cubic BN (F-43m), Mn$_{B}$, charge +1, spin 1/2, about D2d symmetry
functional: DD-PBE0 on HSE06 geometries
total boron spin population: 0.07 electrons
total manganese spin population: 1.03 electrons
total nitrogen spin population: -0.10 electrons